shorted capacitor of wurtzite Al0.67Sc0.33N (0001) on Pt(111) and under Ti(0001), 8 cation planes thick, ordered alloy with zigzag chains of the rarer cation, fcc Pt and hcp Ti strained to fit the film, single domain, polarized away from the top interface by RPBE on r2SCAN+rVV10 geometries (remark: not checked against measurements; an electrode reconstructed; an interface reacted) -> out-of-plane electric field in the film (negative when opposite to the polarization) 6.0 MV/cm
polar Pca2_1 HfO2(111) slab between the (0001) faces of two ruthenium electrodes shorted together, 6 cation planes thick, hcp Ru strained to fit the film, abrupt single-domain model, polarization counted from cubic fluorite, with 1/2 O removed for each outermost cation at its top interface, polarized away from the top interface by r2SCAN+rVV10 (remark: not checked against measurements) -> out-of-plane electric field in the film (negative when opposite to the polarization) 2.6 MV/cm
a shorted capacitor of polar (Pca21) Hf0.5Zr0.5O2 (001) between Si-ended CoSi2(001) electrodes, 8 cation planes thick, ordered alloy, fluorite-type CoSi2 strained to fit the film, abrupt single-domain model, polarization counted from cubic fluorite, with 1 O added for each outermost cation at its top interface, polarized toward the top interface by r2SCAN+rVV10 (remark: not checked against measurements; the electrode is strained by up to 5.1%; an electrode reconstructed) -> out-of-plane electric field in the film (negative when opposite to the polarization) -1.7 MV/cm
short-circuited IrO2(100)/Hf0.5Zr0.5O2(001)/IrO2(100) capacitor with a polar Pca2_1 film and O-terminated electrodes, 8 cation planes thick, ordered alloy, rutile IrO2 strained to fit the film, abrupt single-domain model, polarization counted from cubic fluorite, with 1/2 O added and 1/2 H added for each outermost cation at its top interface, polarized toward the top interface by TASK on r2SCAN+rVV10 geometries (remark: not checked against measurements; sensitive to spin) -> out-of-plane electric field in the film (negative when opposite to the polarization) 0.9 MV/cm
ferroelectric t-BaTiO3(001) (P4mm) between (001)-oriented platinum plates with no voltage across them, 17 cation planes thick, ending in TiO2, fcc Pt strained to fit the film, abrupt single-domain model, with Sn in place of all the outermost cations at its top interface, polarized toward the top interface by RPBE on r2SCAN+rVV10 geometries (remark: not checked against measurements) -> out-of-plane electric field in the film (negative when opposite to the polarization) 3.0 MV/cm
a shorted capacitor of wurtzite Al0.67Sc0.33N (0001) between Ru(0001) electrodes, 8 cation planes thick, ordered alloy with zigzag chains of the rarer cation, hcp Ru strained to fit the film, abrupt single-domain model, with 2/3 N added for each outermost cation at its top interface, polarized toward the top interface by TASK on r2SCAN+rVV10 geometries (remark: not checked against measurements) -> out-of-plane electric field in the film (negative when opposite to the polarization) 4.1 MV/cm
polar Pca2_1 Hf0.5Zr0.5O2(001) slab between the (110) faces of two tungsten electrodes shorted together, 8 cation planes thick, ordered alloy, bcc W strained to fit the film, single domain, polarization counted from cubic fluorite, with Ge in place of all the outermost cations at its top interface, polarized away from the top interface by LDA on r2SCAN+rVV10 geometries (remark: not checked against measurements; an interface reacted) -> out-of-plane electric field in the film (negative when opposite to the polarization) -3.8 MV/cm
polar Pca2_1 Hf0.5Zr0.5O2(001) slab between the (110) faces of two molybdenum electrodes shorted together, 8 cation planes thick, ordered alloy, bcc Mo strained to fit the film, abrupt single-domain model, polarization counted from cubic fluorite, with W in place of all the outermost cations and 1 O added for each outermost cation at its top interface, polarized toward the top interface by RPBE on r2SCAN+rVV10 geometries (remark: not checked against measurements) -> out-of-plane electric field in the film (negative when opposite to the polarization) -0.1 MV/cm
CoAl/ZrO2/CoAl capacitor (polar Pca2_1 (001) film, (110) electrodes, short-circuited), 8 cation planes thick, CsCl-type CoAl strained to fit the film, abrupt single-domain model, polarization counted from cubic fluorite by RPBE on r2SCAN+rVV10 geometries (remark: not checked against measurements; the electrode is strained by up to 6.5%; sensitive to spin) -> out-of-plane electric field in the film (negative when opposite to the polarization) 6.0 MV/cm
short-circuited TiN(111)/ZrO2(001)/TiN(111) capacitor with a polar Pca2_1 film and Ti-terminated electrodes, 10 cation planes thick, rock-salt TiN strained to fit the film, abrupt single-domain model, polarization counted from cubic fluorite by RPBE on r2SCAN+rVV10 geometries (remark: not checked against measurements; a band edge is near the Fermi level in r2SCAN+rVV10, so carriers may spill into the film) -> out-of-plane electric field in the film (negative when opposite to the polarization) -2.7 MV/cm
wurtzite-phase AlN(0001) layer between two platinum (111) contacts held at the same potential, 8 cation planes thick, fcc Pt strained to fit the film, single domain, with 1/3 O added for each outermost cation at its top interface, polarized toward the top interface by RPBE on r2SCAN+rVV10 geometries (remark: not checked against measurements; an electrode reconstructed; an interface reacted) -> out-of-plane electric field in the film (negative when opposite to the polarization) -6.9 MV/cm
polar Pca2_1 HfO2(001) slab between the (111) faces of two palladium electrodes shorted together, 8 cation planes thick, fcc Pd strained to fit the film, abrupt single-domain model, polarization counted from cubic fluorite by r2SCAN+rVV10 (remark: not checked against measurements; the electrode is strained by up to 5.3%; an electrode reconstructed) -> out-of-plane electric field in the film (negative when opposite to the polarization) 4.3 MV/cm